layered hexagonal (held flat) AlN with Mg on 12.5% of the cation sites and Hf on 12.5% of the cation sites, with the dopants confined to every second basal plane, stress-free, Al36Mg6Hf6N48 cell | GGA-PBEsol (remark: not checked against measurements) | a-axis length 3.395 angstrom | cell parameter c 4.252 angstrom
rock-salt Al$_{0.67}$Sc$_{0.33}$N co-doped with 8.33 at.% Ca and 8.33 at.% Hf (cation basis), stress-free, one quasi-random Al24Sc16Hf4Ca4N48 cell | GGA-PBEsol (remark: not checked against measurements) | a-axis length 4.329 angstrom
polar orthorhombic (Pca21) HfO2 with La on 6.25% of the cation sites and compensating vacancies on 1.56% of the O sites, (001) film at 0% biaxial strain, one quasi-random Hf30La2O63 cell | GGA-PBEsol (remark: not checked against measurements) | a-axis length 5.259 angstrom | unit-cell edge b 5.044 angstrom | cell parameter c 5.088 angstrom
zb-ZnS:Cd with Cd on 8.33% of cation sites, stress-free, one quasi-random Zn44Cd4S48 cell | LDA (remark: not checked against measurements) | a-axis length 5.334 angstrom